First-principles data

LDA run on monoclinic Ge2OF5 (space group C2/m) finished: mean electron effective mass = 0.60 electron masses
LAK run on double perovskite Sr2AlSbO6, +0.75% uniaxial strain along [110] finished: mean electron effective mass = 0.32 electron masses
GGA-PBE run on monoclinic ordered Sn0.25Si0.75O2 (space group P2/m), +0.8% biaxial strain in the (001) plane finished: mean electron effective mass = 0.42 electron masses
GLLB-SC run on Ge4SSe3 (space group Pm), +0.5% uniaxial strain along [001] finished: mean electron effective mass = 0.27 electron masses
GGA-PBEsol run on rhombohedral ordered Ga0.625Al0.375P0.5As0.5 (space group R3m), +2% biaxial strain in the (10-10) plane, other dimensions held finished: mean electron effective mass = 0.08 electron masses
GGA-PBE run on orthorhombic PbSO4 (lead sulfate) (space group Pmn2_1) finished: mean electron effective mass = 0.79 electron masses
r²SCAN run on HfZr2TiSe8 (space group P-42m) (remark: doubtful) finished: mean electron effective mass = 1.53 electron masses
GGA-PBE run on tetragonal CdCl2 (cadmium chloride) (space group P4_2/mnm) finished: mean electron effective mass = 0.30 electron masses
GGA-PBEsol run on orthorhombic ordered Si0.75Ge0.25O2 (space group Pmmm) finished: mean electron effective mass = 0.42 electron masses
r²SCAN run on gamma-Ca2SiO4 (space group Pnma), -1.5% biaxial strain in the (001) plane finished: mean electron effective mass = 0.58 electron masses
GGA-PBE run on Pb3HfZr2O9 (space group P4/mmm) (remark: doubtful) finished: mean electron effective mass = 0.28 electron masses
mBJ run on tetragonal ordered PbHf0.5Ti0.5O3 (space group P4/mmm), at 3 GPa finished: mean electron effective mass = 0.97 electron masses
GGA-PBEsol run on CdTe (cadmium telluride), at 2 GPa finished: mean electron effective mass = 0.06 electron masses [experiment: CdTe (F-43m) at ambient pressure: electron mass = 0.11 m_e (298 K)]
r2SCAN+D3(BJ)-ATM run on BiPO5 (space group Cc) finished: mean electron effective mass = 1.28 electron masses
PBE+U run on Pb3ZrHf2O9 (space group Cmmm) (remark: doubtful) finished: mean electron effective mass = 0.27 electron masses
r2SCAN+rVV10 run on monoclinic Sc3YB2N6 (space group Cm), -1% biaxial strain in the (100) plane finished: mean electron effective mass = 1.19 electron masses
PBE+D3(BJ) run on wurtzite cadmium selenide (space group P6_3mc), -1.2% biaxial strain in the (0001) plane finished: mean electron effective mass = 0.07 electron masses [experiment: unstrained CdSe (P63mc): electron mass = 0.13 m_e (at Γ)]
GGA-PBEsol run on monoclinic AlTaN2O (space group C2/m), +2.4% biaxial strain in the (001) plane finished: mean electron effective mass = 0.48 electron masses
GGA-PBE run on Al2TaNbO8 (space group Cm), -2% biaxial strain in the (010) plane finished: mean electron effective mass = 1.40 electron masses
GGA-PBE run on cubic ordered Sn0.75Si0.25C (space group P-43m), -0.5% biaxial strain in the (001) plane finished: mean electron effective mass = 0.46 electron masses
LDA run on PbMgSSe (space group R3m) finished: mean electron effective mass = 0.37 electron masses
SCAN run on tetragonal KBiTiO4 (space group P4/nmm) finished: mean electron effective mass = 0.91 electron masses
PBE+D3(BJ) run on W4S7Se (space group Cm) (remark: doubtful) finished: mean electron effective mass = 0.49 electron masses
r²SCAN run on YGaAl2N4 (space group Pm) finished: mean electron effective mass = 0.27 electron masses